[HISS] rutile (TiO₂), Br substitutional on O (Br_O), dopant: Br, 12.5%: calculated E_gap (HOMO-LUMO) = 1.667 eV, total magnetic moment per cell = 1 μ_B, largest atomic spin magnetic moment = 0.348 μ_B
[SOGGA] ZrCu2Zn10 in P-1, Au substituting for Zn (10-fold site), 1 in 20: DOS within ~0.4 eV of EF = 0.317 states/eV per atom